Simulation summary

At the HSE06 hybrid DFT level, Cd2HgTe3 (cadmium mercury telluride) (space group I4/mmm, No. 139) shows a calculated band gap of 0.0 eV.

At the SevenNet-0 (machine-learned potential) level, KCdPS4 (space group I-4, No. 82) shows a volume of 30 Å³ per atom.

According to PET-OMat-S (machine-learned potential), the Ta-Mn-Al compound Ta2Mn3Al (space group P4/mmm, No. 123) has a lowest optical phonon at the zone centre (negative if imaginary) of 82.93 cm⁻¹.

According to EAM (force field), the Au-Ag compound AuAg6 (space group R-3m, No. 166) (P = 10 GPa) has a volume of 16 Å³ per atom.

At the r2SCAN meta-GGA level, Ta4C3 (tantalum carbide) (space group R-3m, No. 166) (same cell size and shape as Hf4C3) shows an elastic constant C33 of 264.2 GPa, an elastic constant C44 of 99.94 GPa, a Poisson's ratio (Hill average) of 0.165, a longitudinal speed of sound in a polycrystal of 4.838 km/s, a transverse speed of sound in a polycrystal of 3.066 km/s and an elastic Debye temperature of 414.3 K.

According to DFT (PBEsol), the Ta-Ru-Co-Ga compound TaRuCoGa (space group F-43m, No. 216) (+2% equibiaxial strain in (111)) has a lattice constant a of 6.075 Å, a density of 12.17 g/cm³, a mean distance to the nearest neighbour of 2.559 Å, a shortest distance from Co to its first shell of neighbours of 2.543 Å, a longest distance from Co to its first shell of neighbours of 2.659 Å and a strain normal to the (111) plane of -1.532 %.

According to Stillinger-Weber (force field), Hg4Zn2SeTe5 (space group Cm, No. 8) has a lowest optical phonon at the zone centre (negative if imaginary) of 38.22 cm⁻¹.

According to rSCAN, the Ag-Au-Ni-Sn compound AgAuNiSn (space group P3m1, No. 156) (remark: doubtful: it includes the strain energy of another functional's geometry) has a formation energy of 0.2 eV per atom.